First-principles data

At the PET-MAD-S 1.6+D3(BJ) (machine-learned potential) level, trigonal cadmium mercury zinc sulfide Cd3Hg2Zn3S8 (P3m1) (external pressure of 3 GPa) (remark: without LO-TO splitting) shows a highest-frequency Γ mode without LO–TO splitting of 360 1/cm.
At the r²SCAN+D3(BJ)-ATM level, tetragonal yttrium titanium niobium silicide Y2TiNbSi2 (P-4m2) (remark: doubtful: the cells may be in different spin or electronic states, so their differences needn't come from the stated change) shows a DOS near E_F (about ±0.2 eV) of 0.635 states/eV per atom.